Simulation summary

PBE0-D3(BJ)/SMD//B3LYP-D4 predicts that the aqueous In(OH)F(H2O)-NHIn(OH)2(H2O) + H3PO4 reaction (In–N cleavage, InN cluster model) (extra explicit waters: 3, etchant: 1 M, path: new group binds to the metal first) (remark: this method missed its lab check; the change with temperature is unreliable; the metal has fewer neighbors than in many solids, so may react far more easily than its film; the metal may hold too few waters; ωB97M-V's barriers on metals are below measured ones; forms with a further bridge, which can be much lower, were left out) has a base-10 logarithm of the per-bond Eyring rate in s⁻¹ at 80 °C and an etchant concentration of 1 mol L⁻¹ of 1.6 and a base-10 logarithm of the per-bond Eyring rate in s⁻¹ at 160 °C and an etchant concentration of 1 mol L⁻¹ of 3.5.